First-principles data

## monoclinic hafnium(IV) oxide, Y–Ti defect pair (Y_Hf–Ti_Hf), charge -1, atom: Ti with 7 O at 1.82 to 2.47 Å, part of the defect
r2SCAN meta-GGA results
ground-state q_Bader(Ti): 2.31 e

## interstitially incorporated Ti in amorphous Si₃N₄, q = 0, mean over supercells
r2SCAN meta-GGA results
remark: a learned potential made the glass; the guest binds to a flaw of the glass in some cells
Bader charge of Ti in the initial-state minimum before the hop: 1.66 e
N↑ − N↓ in the initial state of migration: 0.5 Bohr magnetons
minimum Ti–neighbour separation at the beginning of the migration path: 1.96 Å
deformation energy of the glass, initial site of the hop: 6.33 eV